First-principles data

Within PBEsol, a neutral Ti vacancy (site 3 of 4) in Ti9VSi6 [P312] (32-atom cell, from the pure elements) is found to have an energy of formation of 3.29 eV. Within r2SCAN+D3(BJ), a sheet of Y2CI2 [R-3m] (2 layers) is found to have a hole effective mass mh* harmonically averaged over directions of 0.387 m_e.